{"formula": "amorphous InGaZnO4 (cooled at 270 K/ps)", "case": "O atom (bonded to 1 In and 2 Ga; to 2 In and 2 Ga without the defect; 3.79 Å from the defect) at interstitial H (charge -1; as a hydroxyl; nearest metals Ga at 2.2 Å, In at 2.6 Å, In at 2.6 Å, Zn at 2.9 Å and In at 3.4 Å)", "xc": "DFT (r2SCAN)", "remark": "not checked against measurements; a learned potential made the glass; it may ionize in a larger cell; metals trap two of the electrons, and in HSE06 such forms are almost never as stable as charge +1; without the cell's charged background, about 0.2 eV higher per unit of positive charge; with the core hole its sign may differ", "initial-state O 1s binding-energy shift (relative to its element's mean in the defect-free film) [eV]": -0.18, "initial-state O 1s binding-energy shift (relative to the same atom without the defect) [eV]": -0.20}